Computed values

TaI5 + Si2Cl6 → Ta(SiCl3)I4 + SiCl3I silylation transition state in the gas phase, singlet reaction channel | ωB97X-D3(BJ) | imaginary frequency magnitude 149 cm^-1 | r(Ta–Cl) for the extra bond linking the two reactants 2.57 Å | Mayer bond index of the additional Ta–Cl bond joining the two reactants 0.53 | sum of Hirshfeld charges on the atoms of the first reactant 0.24 e
first-order saddle point on the gas-phase protolysis pathway from WOCl3I + HI to WOCl2I2 + HCl, singlet reaction channel | ωB97X-D3(BJ) | imaginary frequency magnitude 412 cm^-1 | sum of Hirshfeld charges on the atoms of the first reactant -0.16 e